First-principles data

Ru₂La₃ in R3̄c by r2SCAN => average Bader volume of La 27.2 Å³, average Bader volume of Ru 30.6 Å³
Ru2Re(NH3)10Cl10 in C2/m by r2SCAN+rVV10 => average Bader volume of Ru 13.1 Å³, average Bader volume of Re 13.2 Å³, average Bader volume of N 14.1 Å³, average Bader volume of H 3.4 Å³, average Bader volume of Cl 29.5 Å³
TaSnS₃ in Pnma by r2SCAN+rVV10 => average Bader volume of Sn 22.7 Å³, average Bader volume of Ta 12.5 Å³, average Bader volume of S 24.2 Å³
Li2HgPdBr6 in P1 by r2SCAN+rVV10 => average Bader volume of Li 4.0 Å³, average Bader volume of Hg 22.8 Å³, average Bader volume of Pd 18.6 Å³, average Bader volume of Br 35.3 Å³
BeY₆Br₁₀ in P1̄ by r2SCAN+rVV10 => average Bader volume of Y 16.9 Å³, average Bader volume of Be 27.7 Å³, average Bader volume of Br 37.0 Å³
Cs3Sr2USe6 in C2/m by r2SCAN+rVV10 => average Bader volume of Cs 38.8 Å³, average Bader volume of Sr 19.9 Å³, average Bader volume of U 20.0 Å³, average Bader volume of Se 40.2 Å³
VCs₂Cl₅F in I4mm by r2SCAN+U+rVV10 => average Bader volume of Cs 35.9 Å³, average Bader volume of V 7.9 Å³, average Bader volume of Cl 30.4 Å³, average Bader volume of F 17.5 Å³
Rh₂Ta in Pnma by r2SCAN => average Bader volume of Ta 12.4 Å³, average Bader volume of Rh 16.5 Å³
C6H11BrO2 in P21/c by r2SCAN+rVV10 => average Bader volume of C 7.9 Å³, average Bader volume of H 6.1 Å³, average Bader volume of O 17.0 Å³, average Bader volume of Br 33.4 Å³
antifluorite potassium telluride by r2SCAN+rVV10 => average Bader volume of K 25.6 Å³, average Bader volume of Te 71.6 Å³
PuIn₃Cl₆ in P2₁/c by r2SCAN+U => average Bader volume of In 31.9 Å³, average Bader volume of Pu 20.4 Å³, average Bader volume of Cl 33.8 Å³
Rb₃AsSe₁₆ in Fd3̄ by r2SCAN+rVV10 => average Bader volume of Rb 27.4 Å³, average Bader volume of As 16.7 Å³, average Bader volume of Se 29.9 Å³